Calculated properties

## Ca2Ir12Si7 (calcium iridium silicide) in P-6
r²SCAN results
DOS at EF: 0.28 per eV per atom

## La3CeO4Se3 in Amm2
r²SCAN results
DOS at EF: 0.13 per eV per atom

## FeCo4Ge (iron cobalt germanide) in C2/m
r²SCAN results
DOS at EF: 0.72 per eV per atom

## intermetallic Y3In3Al2 in Cmcm
r²SCAN results
DOS at EF: 0.68 per eV per atom

## intermetallic CaY2Al in P4/mmm
r²SCAN results
DOS at EF: 0.72 per eV per atom

## La2Pd3Ge5 (lanthanum palladium germanide) in Ibam
r²SCAN results
DOS at EF: 0.36 per eV per atom

## intermetallic Ag2Au2Zn7 in C2/m
r²SCAN results
DOS at EF: 0.23 per eV per atom

## Zr5TaGe4 (zirconium tantalum germanide) in P4/m
r²SCAN results
DOS at EF: 0.60 per eV per atom

## Sc2SbTe in R3m
r²SCAN+rVV10 results
DOS at EF: 0.76 per eV per atom

## YHfPd2 in R-3m
r²SCAN results
DOS at EF: 0.70 per eV per atom

## intermetallic Ti5Ni4Zn in P4/mmm
r²SCAN results
DOS at EF: 0.82 per eV per atom

## intermetallic MnSn2 in Fddd
r²SCAN results
DOS at EF: 0.47 per eV per atom